Calculated properties

With r²SCAN, we obtain for Pt5Ga [Cmmm] a DOS at E_F of 0.88 per eV per atom.

With r²SCAN, we obtain for NbVMn [Amm2] a DOS at E_F of 0.79 per eV per atom.

With r²SCAN, we obtain for MgIrAs [Pnma] a DOS at E_F of 0.32 per eV per atom.

With r²SCAN, we obtain for YZr₅Zn₆ [Immm] a DOS at E_F of 0.54 per eV per atom.

Calculations on Nb2WMn [P4/mmm] with r²SCAN yield a DOS at E_F of 0.51 per eV per atom.

With r2SCAN+rVV10, we obtain for PdIrTe₆ [R3̄] a DOS at E_F of 0.49 per eV per atom.

With r²SCAN, we obtain for SrPd₂Si [Pmmn] a DOS at E_F of 0.36 per eV per atom.

Calculations on Sc₃AuAl₃Ge₂ [P6̄2m] with r²SCAN yield a DOS at E_F of 0.60 per eV per atom.

Calculations on Nb₃SiN [Cmcm] with r²SCAN yield a DOS at E_F of 0.36 per eV per atom.

With r²SCAN, we obtain for Ta₄FeAs [P4/mcc] a DOS at E_F of 0.62 per eV per atom.

With r²SCAN, we obtain for Pd₄PtCu₃ [Pmma] a DOS at E_F of 0.67 per eV per atom.

Calculations on Sc₆As₂Se₃S [C2/m] with r²SCAN yield a DOS at E_F of 0.42 per eV per atom.